Computed values

An O atom (bonded to 3 Ga at 1.83 to 1.99 Å) in amorphous In-Ga-Zn-O (In:Ga:Zn = 1:2:1) (non-defective cell, melt-quench realization 6) was studied in HSE06 on r2SCAN geometries (remark: such values missed their lab check; a learned potential made the glass), where its C_Q(¹⁷O) equals 5.92 MHz.

Within ωB97X-D3(BJ), the gas-phase ligand exchange RuCl4 + AlI3 → RuCl3I + AlClI2 (remark: a ground state's spin is unsure) is found to have a TS entropy at 298 K and 1 bar relative to separated reactants (singlet pathway, step 2 of 2) of -171.7 J/(mol K) and a change in zero-point energy from the free reactants to the transition state of step 2 of 2 on the singlet surface of 2.2 kJ mol⁻¹.